DFT results

r2SCAN gives a (10-12)-oriented surface of WHf<sub>3</sub>C<sub>4</sub> (space group P6<sub>3</sub>/mmc) (remark: perhaps lowered by a distortion) a surface energy σ of 2.91 J/m2.
PET-OMat corrected by r²SCAN, by classical dynamics predicts that Sc2Nb2F13 (space group P-1) (element: F, temperature: 800, vacancies: 0) (remark: from simulated cells that differ widely) has a log10 tracer self-diffusion coefficient of fluorine at 800 K with no defects introduced (DFT-corrected force-field MD, value or upper bound) of -6.25 cm²/s and an Arrhenius barrier E<sub>act</sub> for F diffusion in the ideal crystal, by MD with a DFT-corrected force field of 0.34 eV.
r2SCAN gives MnAl (manganese aluminum) (space group P4/nmm) a compression modulus of 83 GPa.
r2SCAN gives Hg<sub>2</sub>Cu<sub>3</sub>Pt<sub>4</sub> (space group Cmmm) a total magnetic moment per atom of 0.00 μ_B/atom.
r2SCAN predicts that the Bi₂CuSbO₁₀Te₂ (110) surface (space group P-1, #2) has a valence band maximum below the vacuum level of 4.61 eV.
r2SCAN gives Ga<sub>2</sub>MgN<sub>2</sub> (space group P6<sub>3</sub>/mmc) a total magnetic moment per atom of 0.00 μ_B/atom.
r2SCAN predicts that Zr<sub>19</sub>C<sub>16</sub>As<sub>4</sub> (space group C2/m) has an E<sub>form</sub> of -1.00 eV atom⁻¹.
r²SCAN+U predicts that Mo<sub>3</sub>P<sub>4</sub>O<sub>14</sub> (space group P-1) has a ρ of 3.99 g/cm3 and an E<sub>hull</sub> (compound itself excluded from the hull) of 58 meV atom⁻¹.
r2SCAN predicts that Ti<sub>3</sub>Ge (space group I-4) has a calculated band-gap energy of 0.00 eV.
r2SCAN gives the (010) surface of LiScSiO4 (space group Pnma) a valence band maximum below the vacuum level of 6.75 eV.
r2SCAN predicts that Sc<sub>6</sub>K<sub>2</sub>Se<sub>6</sub>S<sub>3</sub> (space group P-31m) has a ρ of 3.71 g/cm3, an E<sub>hull</sub> (compound itself excluded from the hull) of 29 meV atom⁻¹, a cohesive energy of 4.91 eV atom⁻¹ and a density of states at the Fermi energy of 0.29 per eV per atom.
r²SCAN+rVV10 gives Sc3S4 (space group R-3m) a cell volume per atom of 20.3 Å³ per atom.